Calculated properties

Bi2PtSr6 (10-10) surface (space group P-62m), 15.2 Å thick layer by r2SCAN+SOC → near-Fermi-level density of states (DOS, window half-width ≈ 0.2 eV) 0.591 states/eV per atom